Calculated properties

With rev-vdW-DF2, we obtain for the band of the rock of CH3 bonded to N (the lower in wavenumber of 2 such; one mode per cell) at the reacting site after the step (O)2Hf(NEtMe)2* + H2O → (O)2Hf(NEtMe)(OH)* + HNEtMe (earlier: Hf(NEtMe)4 binds at O-H and loses NEtMe as HNEtMe, then the grafted group loses NEtMe as HNEtMe to another O-H) on amorphous SiO2 surface model (OH coverage = 4.1 nm⁻²) (1.5 nm² cell) (remark: not checked against measurements; one small patch, and a learned potential made the glass; the product may have lower forms) an IR intensity per cell with the field normal to the surface of 0.9 km/mol.